PET-MAD (a learned potential) predicts that the boron-decorated Σ17(410) boundary in tungsten (second structure, solute inserted in cavity 2) has a segregation energy per defect of -4.22 eV and an excess volume of 0.375 Å.
LDA (Quantum ESPRESSO, on a learned potential's structure) gives a Σ5(310) grain boundary in copper with sulfur segregated to interstitial site 1 a segregation energy per defect of -0.668 eV and a boundary energy of 0.513 J/m².
LDA (VASP, on a learned potential's structure) predicts that a Σ19(116) grain boundary in copper with carbon interstitials at sites 1 and 3 and a third carbon atom replacing the host atom at the spacious site has a segregation energy per defect of -1.11 eV.
PET-MAD (a learned potential) gives the Mo Σ9(114) GB with interstitial B at site 1 a segregation energy per defect of -2.98 eV, a boundary energy of -0.413 J/m² and an excess volume of 0.418 Å.
r²SCAN gives a (20-23) GB in ruthenium decorated with C in void 2, S in void 3 and another S in place of the tightly packed Ru atom a segregation energy per defect of -1.18 eV, a boundary energy of -0.113 J/m², an excess volume of 1.21 Å and a specific resistance of 1.247 fΩ m².
LDA (Quantum ESPRESSO, on a learned potential's structure, grain ang: 13, mesh ang: 40) predicts that a Σ3(111) GB in Ir with Si segregated to one large-volume and one small-volume substitutional site per 2-fold supercell has a segregation energy per defect of -0.79 eV and a boundary energy of -1.81 J/m².
PET-MAD (a learned potential) predicts that the Σ3(112) GB of Mo with C_i at site 1 and S_Mo at the tight site has a segregation energy per defect of -0.889 eV and an excess volume of 1.58 Å.
r²SCAN gives a Σ11(113) grain boundary in Cu with its tight atom taken out, in a 2-fold cell a segregation energy per defect of -0.0341 eV, a boundary energy of 1.22 J/m², an excess volume of 0.579 Å and a specific resistance of 0.2157 fΩ m².
PET-MAD (a learned potential, grain ang: 18, relaxed ang: 13) gives a Σ7 (123) boundary in molybdenum with carbon occupying interstitial position 1 a segregation energy per defect of -1.54 eV, a boundary energy of 0.424 J/m² and an excess volume of 0.238 Å.
PET-MAD (a learned potential) predicts that a (10-11) Ru GB with O solute in interstitial void 2 has a segregation energy per defect of -1.39 eV, a boundary energy of -1.29 J/m² and an excess volume of 0.617 Å.
r2SCAN (our DFT code, on a learned potential's structure, coarse mesh) predicts that a Σ9(114) grain boundary in W with Si at interstitial site 1 and C at interstitial site 3 has a segregation energy per defect of -1.57 eV and a boundary energy of 0.273 J/m².
PET-MAD (a learned potential) gives a Σ3(112) GB in Mo with O segregated to both the large- and small-volume substitutional sites a segregation energy per defect of -2.27 eV, a boundary energy of -5.37 J/m² and an excess volume of 1.13 Å.
PET-MAD (a learned potential) predicts that a (10-14) Ru GB with Cl solute in interstitial void 1 has a segregation energy per defect of -1.88 eV, a boundary energy of 0.459 J/m² and an excess volume of 0.645 Å.
r²SCAN predicts that a Σ5(210) grain boundary in rhodium with phosphorus segregated to interstitial site 1 has a segregation energy per defect of -2.35 eV, a boundary energy of -0.855 J/m², an excess volume of 0.842 Å and a specific resistance of 0.5058 fΩ m².
PET-MAD (a learned potential) gives a Σ5(310) grain boundary in molybdenum with sulfur segregated to interstitial site 3 a segregation energy per defect of -2.58 eV, a boundary energy of -0.993 J/m² and an excess volume of 0.749 Å.
PET-MAD (a learned potential) gives the Ru (11-22) GB + 2 C (interstitial, sites 1 and 2) a segregation energy per defect of -0.362 eV, a boundary energy of 0.0451 J/m² and an excess volume of 0.511 Å.
r2SCAN (our DFT code, on a learned potential's structure, mesh ang: 32) predicts that the Rh Σ5(210) GB with two Si interstitials (sites 1 and 2) has a segregation energy per defect of -0.649 eV and a boundary energy of 0.207 J/m².
PET-MAD (a learned potential) gives a Σ5(310) grain boundary in tungsten with chlorine segregated to interstitial site 2 a segregation energy per defect of -3.29 eV, a boundary energy of -1.17 J/m² and an excess volume of 1.40 Å.
PET-MAD (a learned potential) gives a Σ5(210) grain boundary in iridium with chlorine segregated to interstitial site 1 a segregation energy per defect of -2.05 eV and an excess volume of 3.19 Å.
PET-MAD (a learned potential) predicts that the Ir Σ3(112) GB with two S interstitials (sites 1 and 3) has a segregation energy per defect of -1.12 eV and an excess volume of 1.98 Å.
LDA (VASP) gives the Co Σ9(114) GB (model 2) with two interstitial C atoms at positions 1 and 3 a segregation energy per defect of -0.127 eV and a boundary energy of 1.10 J/m².
r2SCAN (our DFT code, relaxing) predicts that the Cu Σ5(210) grain boundary co-doped with one C atom in void 2 and one S atom in place of Cu at the roomy site has a segregation energy per defect of -0.389 eV, a boundary energy of 0.131 J/m², an excess volume of 2.03 Å and a specific resistance of 0.8332 fΩ m².
r²SCAN predicts that the Co Σ19(331) GB with B substituting for Co at the open site has a segregation energy per defect of -0.863 eV, a boundary energy of 0.315 J/m², an excess volume of 0.605 Å and a specific resistance of 0.799 fΩ m².
PET-MAD (a learned potential) predicts that a Σ9(221) boundary in molybdenum with its crowded atomic site left vacant has a segregation energy per defect of -2.66 eV, a boundary energy of 2.01 J/m² and an excess volume of 0.196 Å.